{"formula": "La₂Pd₃In₄", "sg": "Pnma", "case": "neutral missing La atom", "xc": "r2SCAN meta-GGA", "change of the net moment by a vacancy [μB]": 0.00}
{"formula": "thallium indium disulfide-III", "case": "neutral missing S atom", "xc": "r2SCAN+rVV10", "change of the net moment by a vacancy [μB]": 0.00}
{"formula": "ZnZr₄N₃", "sg": "P6₃/mmc", "case": "neutral missing N atom", "xc": "r2SCAN meta-GGA", "change of the net moment by a vacancy [μB]": 0.00}
{"formula": "SbAs3Te6", "sg": "Cm", "case": "neutral Sb vacancy", "xc": "r2SCAN+rVV10", "change of the net moment by a vacancy [μB]": 0.00}